First-principles data

crystal, space group, method, m_h (∥ ab) [m_e], c-axis hole effective mass [m_e]
TlMnBr2F, P4/mmm, r2SCAN+U+rVV10, 0.52, 0.46